Simulation summary

[DFT-PBEsol] Hf2MnB2 (P4/mbm), (101) surface, 7.3 Å film: surface formation energy = 3.44 J/m2
[SevenNet-l3i5 (machine-learned potential)] La2CoSi (R3m) (remark: doubtful: it relaxed to a cell whose proportions differ from the given one's by over 8%): bulk modulus B0 = 44 GPa